Calculations on the V<sub>Ba</sub> (q = 0) defect (site 1 of 2) in Ba<sub>3</sub>ScHf<sub>2</sub>O<sub>9</sub> in P-3m1, trigonal (30-atom cell, from the pure elements) with HSE06 (remark: doubtful: it includes the strain energy of another functional's geometry) yield an E<sub>f</sub> of 10.9 eV.